Relaxed structures from a DFT study of an interstitial N2 molecule in amorphous Ga-Zn oxide (Ga:Zn = 5:1)

They can include metastable forms and reference structures, such as a clean host or a free molecule. Learned potentials proposed many of the starting structures, and made any amorphous part.

A periodic cell (Ga60N2O102Zn12), relaxed in r2SCAN:
176
Lattice="12.8269 0 0 0 12.8269 0 0 0 12.8269" pbc="T T T"
O 5.376 6.029 0.143
O 2.44 8.677 0.24
Ga 5.063 12.728 0.25
Ga 1.521 4.081 0.304
O 8.057 5.153 0.402
Ga 8.45 9.174 0.534
O 10.289 8.822 0.617
O 6.657 2.754 0.74
Ga 6.282 4.565 0.805
Ga 3.826 9.793 0.786
O -0.001 10.321 0.783
Ga 1.245 11.736 0.792
O 11.231 1.035 0.94
O 12.525 4.848 0.988
O 12.749 7.63 1.102
O 3.755 0.705 1.342
O 2.22 5.553 1.343
Ga 5.781 7.598 1.321
Ga 10.994 10.447 1.266
Ga 0.186 1.776 1.391
Ga 3.558 2.484 1.462
O 6.342 12.449 1.536
Ga 1.177 9.012 1.564
O 2.412 10.734 1.784
O 9.184 10.766 1.784
O 7.441 8.284 1.863
Zn 7.081 1.339 2.027
O 1.804 2.92 1.969
Ga 8.694 4.815 2.08
Ga 0.643 6.256 2.065
O 0.873 0.17 2.159
O 4.593 3.862 2.299
O 4.918 9.512 2.274
Ga 11.384 4.372 2.391
O 10.131 5.916 2.391
Ga 10.409 1.602 2.485
Ga 3.581 5.498 2.531
O 9.668 3.354 2.613
O 6.952 4.956 2.649
O 4.775 6.832 2.668
O 12.095 2.684 2.789
Zn 5.634 11.254 2.881
O 8.776 0.774 3.027
O 1.589 7.78 3.007
O 11.703 10.662 3.082
Ga 8.762 11.751 3.249
Zn 2.796 0.013 3.449
O 12.485 5.539 3.534
Ga 12.629 12.186 3.515
Ga 7.729 8.913 3.596
O 6.768 2.27 3.744
Ga 5.918 3.869 3.725
O 11.316 0.576 3.848
Zn 4.617 8.421 3.823
Zn 1.825 3.376 3.94
Ga 10.637 6.865 3.891
O 7.291 10.748 3.862
O 9.458 8.398 3.994
O 4.298 11.826 4.132
O 2.904 5.089 4.228
O 3.01 1.852 4.302
O 11.911 8.154 4.253
Ga 10.8 9.711 4.459
Ga 8.33 1.91 4.747
Ga 0.837 7.736 4.689
O 6.43 8.209 4.663
O 1.162 12.187 4.722
O 9.636 11.182 4.777
Ga 11.885 1.998 4.944
O 0.319 3.332 5.149
O 10.109 2.537 5.333
O 5.481 4.721 5.33
O 10.538 5.588 5.283
O 3.643 7.705 5.277
Ga 12.383 5 5.581
Ga 3.924 5.88 5.558
O 8.212 0.37 5.782
O 1.402 9.159 5.773
Ga 4.825 11.847 5.857
Ga 3.481 1.778 6.046
O 0.723 6.402 5.989
Ga 8.172 11.212 6.024
O 7.624 2.962 6.217
O 11.312 9.924 6.287
O 4.983 0.798 6.386
O 12.052 0.794 6.414
Ga 6.986 8.007 6.39
Ga 0.825 12.729 6.446
O 7.709 6.26 6.453
Ga 3.146 9.003 6.519
O 8.363 9.25 6.547
Ga 6.906 4.57 6.67
O 6.42 11.248 6.653
Zn 10.243 0.188 6.802
Ga 9.571 6.004 6.842
Zn 6.803 1.226 6.933
O 3.957 10.571 6.869
Ga 0.161 9.771 6.969
O 2.23 0.839 7.083
Ga 10.044 3.138 7.094
O 11.735 4.077 7.234
O 3.216 3.091 7.343
Ga 10.029 9.042 7.338
O 4.072 5.959 7.403
O 10.537 7.334 7.47
O 5.615 8.488 7.541
O 0.835 11.326 7.647
O 9.259 11.554 7.551
Zn 1.115 7.128 7.813
O 9.108 4.518 7.869
O 9.874 1.644 8.144
O 2.811 8.153 8.115
Ga 5.706 10.344 8.149
Ga 4.165 4.336 8.218
O 6.048 4.249 8.309
O 0.045 8.689 8.419
Ga 2.327 1.788 8.702
Ga 4.469 7.535 8.703
O 6.981 0.944 8.793
O 0.996 5.547 8.843
Ga 12.623 4.145 8.85
N 7.915 7.554 8.904
O 10.117 9.567 9.164
Ga 8.806 10.917 9.198
O 7.182 10.14 9.338
O 4.761 11.532 9.298
Ga 8.675 1.098 9.416
O 0.926 2.805 9.499
N 8.819 7.407 9.504
Ga 1.168 11.482 9.487
O 1.443 0.421 9.743
Zn 5.38 0.472 9.723
O 3.873 1.745 9.774
Ga 11.82 9.283 9.793
Zn 9.486 4.077 9.852
O 3.481 4.421 9.942
Ga 6.455 4.926 10.013
O 5.407 6.455 10.003
O 12.275 11.071 10.074
O 11.352 4.244 10.151
O 4.826 8.902 10.181
Ga 2.014 5.494 10.355
O 2.179 10.27 10.405
O 9.02 12.326 10.353
O 8.148 5.268 10.509
Ga 3.982 10.518 10.588
O 8.657 2.432 10.708
Ga 0.467 1.553 10.922
O 2.848 7.045 10.864
O 11.444 1.058 10.963
Ga 4.162 3.042 11.029
Zn 6.73 9.236 11.039
O 5.948 3.557 11.155
O 12.492 8.351 11.193
Zn 1.63 8.561 11.303
Ga 11.825 12.129 11.508
O 0.832 4.998 11.633
Ga 4.581 7.175 11.553
O 5.826 0.817 11.656
Ga 7.176 2.124 11.893
Ga 8.721 6.269 11.947
Ga 11.714 4.694 11.969
O 10.595 6.275 12.013
O 7.941 7.918 12.003
O 0.678 12.606 12.148
Ga 8.743 11.986 12.238
Ga 10.272 1.833 12.266
O 7.687 10.513 12.298
O 4.253 11.176 12.354
O 0.608 2.473 12.533
O 10.518 11.41 12.496
O 3.319 3.329 12.621
Ga 11.502 7.737 12.623
O 10.47 3.556 12.689
O 5.151 8.553 12.684
O 8.619 0.927 12.764

A periodic cell (Ga60N2O102Zn12), relaxed in HSE06:
176
Lattice="12.8269 0 0 0 12.8269 0 0 0 12.8269" pbc="T T T"
O 5.395 6.026 0.129
O 2.438 8.691 0.235
Ga 5.071 12.728 0.23
Ga 1.508 4.08 0.31
O 8.076 5.165 0.4
Ga 8.458 9.183 0.537
O 10.296 8.831 0.596
O 6.673 2.762 0.721
Ga 6.309 4.57 0.782
Ga 3.829 9.794 0.781
O 12.824 10.326 0.812
Ga 1.245 11.738 0.819
O 11.244 1.046 0.967
O 12.514 4.843 0.987
O 12.759 7.63 1.084
O 3.763 0.725 1.276
Ga 5.787 7.591 1.304
Ga 10.991 10.444 1.274
Ga 0.198 1.779 1.417
Ga 3.554 2.488 1.439
O 2.207 5.541 1.358
O 6.327 12.463 1.538
Ga 1.183 9.013 1.559
O 2.412 10.722 1.783
O 9.187 10.733 1.808
O 7.435 8.292 1.854
Zn 7.08 1.346 2.023
O 1.81 2.914 1.976
Ga 8.702 4.818 2.075
Ga 0.636 6.263 2.062
O 0.87 0.167 2.186
O 4.585 3.85 2.304
O 4.915 9.518 2.266
Ga 11.394 4.379 2.404
O 10.13 5.913 2.412
Ga 10.411 1.61 2.501
Ga 3.584 5.486 2.524
O 9.684 3.362 2.595
O 6.957 4.947 2.627
O 4.772 6.826 2.641
O 12.099 2.692 2.803
Zn 5.622 11.26 2.876
O 8.781 0.771 3.023
O 1.57 7.787 3.005
O 11.687 10.678 3.092
Ga 8.755 11.751 3.245
O 12.487 5.55 3.53
Ga 12.611 12.192 3.529
Zn 2.756 12.824 3.54
Ga 7.731 8.921 3.582
O 6.786 2.286 3.733
Ga 5.922 3.874 3.708
Zn 4.64 8.405 3.809
O 11.316 0.594 3.861
Ga 10.63 6.87 3.9
O 7.286 10.749 3.851
Zn 1.834 3.378 3.951
O 9.452 8.399 3.997
O 4.292 11.824 4.142
O 2.917 5.088 4.225
O 11.901 8.159 4.246
O 2.979 1.837 4.347
Ga 10.788 9.713 4.455
Ga 0.821 7.743 4.685
O 6.448 8.204 4.655
Ga 8.322 1.915 4.758
O 9.622 11.178 4.772
O 1.129 12.181 4.752
Ga 11.877 2.016 4.951
O 0.307 3.347 5.145
O 10.097 2.55 5.339
O 5.492 4.733 5.308
O 10.547 5.598 5.292
O 3.661 7.707 5.272
Ga 3.937 5.885 5.545
Ga 12.383 5.008 5.587
O 8.209 0.371 5.776
O 1.403 9.15 5.78
Ga 4.825 11.83 5.862
O 0.715 6.412 5.983
Ga 8.173 11.207 6.023
Ga 3.47 1.762 6.079
O 7.588 2.958 6.21
O 11.313 9.912 6.277
O 4.967 0.777 6.388
O 12.039 0.813 6.416
Ga 6.997 8.004 6.38
O 7.708 6.253 6.458
Ga 3.147 8.989 6.515
O 8.368 9.246 6.546
Ga 0.801 12.745 6.472
O 6.422 11.233 6.643
Ga 6.895 4.569 6.663
Zn 10.222 0.201 6.795
Ga 9.566 5.996 6.844
Zn 6.788 1.222 6.925
O 3.965 10.549 6.864
Ga 0.16 9.777 6.963
O 2.208 0.844 7.113
Ga 10.071 3.137 7.106
O 11.749 4.071 7.239
Ga 10.033 9.037 7.331
O 3.229 3.073 7.37
O 4.078 5.952 7.384
O 10.519 7.328 7.475
O 5.637 8.483 7.545
O 9.26 11.55 7.539
O 0.808 11.334 7.657
Zn 1.113 7.123 7.812
O 9.117 4.507 7.858
O 9.866 1.645 8.142
O 2.825 8.133 8.106
Ga 5.722 10.338 8.149
Ga 4.161 4.345 8.217
O 6.042 4.261 8.305
O 0.044 8.691 8.406
Ga 2.323 1.788 8.73
Ga 4.485 7.535 8.693
O 6.975 0.91 8.775
Ga 12.625 4.147 8.861
O 0.994 5.548 8.854
N 7.931 7.552 8.908
O 10.131 9.577 9.147
Ga 8.813 10.915 9.182
O 7.195 10.139 9.335
O 4.774 11.516 9.296
Ga 8.658 1.097 9.404
O 0.914 2.795 9.51
N 8.824 7.43 9.518
Ga 1.167 11.484 9.494
Zn 5.375 0.468 9.725
O 1.439 0.418 9.765
O 3.861 1.739 9.807
Ga 11.826 9.283 9.783
Zn 9.475 4.074 9.863
O 3.468 4.423 9.933
Ga 6.452 4.925 10.01
O 5.393 6.446 9.994
O 11.345 4.267 10.141
O 12.285 11.061 10.095
O 4.833 8.893 10.181
O 9.027 12.325 10.332
Ga 2.008 5.496 10.365
O 2.19 10.27 10.386
O 8.14 5.283 10.506
Ga 3.989 10.509 10.583
O 8.607 2.44 10.666
Ga 0.469 1.549 10.941
O 2.842 7.036 10.884
O 11.457 1.043 10.986
Ga 4.151 3.062 11.03
Zn 6.745 9.245 11.04
O 5.933 3.564 11.151
O 12.49 8.354 11.183
Zn 1.633 8.567 11.3
Ga 4.58 7.176 11.543
Ga 11.844 12.116 11.528
O 5.863 0.798 11.646
O 0.824 4.983 11.633
Ga 7.18 2.125 11.879
Ga 8.725 6.279 11.941
Ga 11.707 4.698 11.961
O 10.597 6.281 12.015
O 7.946 7.926 12.009
Ga 8.756 11.995 12.204
O 0.688 12.595 12.169
Ga 10.303 1.814 12.293
O 7.709 10.523 12.296
O 4.269 11.165 12.345
O 10.523 11.433 12.52
O 0.616 2.459 12.552
O 3.305 3.352 12.616
O 10.464 3.547 12.645
Ga 11.508 7.742 12.614
O 8.643 0.931 12.732
O 5.141 8.542 12.682
